First-principles data

## gas-phase reaction WOBr₂⁻ → WOBr⁻ + Br
ωB97M-V//ωB97X-D3(BJ) results
remark: not checked against measurements; a ground state's spin is unsure
ΔE_diss(0 K): 4.06 eV

## gas-phase dissociation BMe(OH)2⁺ → B(OH)2 + CH3⁺
ωB97M-V//ωB97X-D3(BJ) results
remark: not checked against measurements
ΔE_diss(0 K): 3.79 eV

## gas-phase reaction MgClI⁻ → MgCl⁻ + I
ωB97M-V//ωB97X-D3(BJ) results
remark: not checked against measurements
ΔE_diss(0 K): 2.85 eV

## the gas-phase dissociation BCl(OiPr)⁻ (in loosely held pieces) → B(OiPr) + Cl⁻
ωB97M-V//ωB97X-D3(BJ) results
remark: not checked against measurements
ΔE_diss(0 K): 0.77 eV

## the gas-phase dissociation IrI(CO)2⁻ → IrI(CO)⁻ + CO
ωB97M-V//ωB97X-D3(BJ) results
remark: not checked against measurements
ΔE_diss(0 K): 1.21 eV

## gas-phase fragmentation of the CF anion to F⁻ and neutral C
ωB97M-V//ωB97X-D3(BJ) results
remark: not checked against measurements
ΔE_diss(0 K): 2.86 eV

## gas-phase dissociation dmap⁺ (rearranged) → CH2NMe2 + MeCHO⁺, parent molecule: 1-dimethylamino-2-propoxyl radical
ωB97M-V//ωB97X-D3(BJ) results
remark: not checked against measurements
ΔE_diss(0 K): 5.27 eV

## gas-phase reaction TeI₄⁻ → TeI₃ + I⁻
ωB97M-V//ωB97X-D3(BJ) results
remark: not checked against measurements
ΔE_diss(0 K): 1.66 eV

## reaction C₂H₅Br⁺(g) → CH₂BrCH₂(g) + H⁺(g), parent molecule: bromoethane
ωB97M-V//ωB97X-D3(BJ) results
remark: not checked against measurements
ΔE_diss(0 K): 7.55 eV

## the gas-phase dissociation RuCl⁻ → Ru⁻ + Cl
ωB97M-V//ωB97X-D3(BJ) results
remark: not checked against measurements; unsure, as CCSD(T) disagrees; includes a large, rough spin-orbit shift; an atom's spin-orbit lowering may be too small
ΔE_diss(0 K): 4.23 eV

## gas-phase reaction ZnHI⁻ → ZnI + H⁻
ωB97M-V//ωB97X-D3(BJ) results
remark: not checked against measurements
ΔE_diss(0 K): 3.00 eV

## removal of one neutral fluorine atom from ZrF₃(OH)⁺ in vacuum to leave ZrF₂(OH)⁺
ωB97M-V//ωB97X-D3(BJ) results
remark: not checked against measurements
ΔE_diss(0 K): 2.23 eV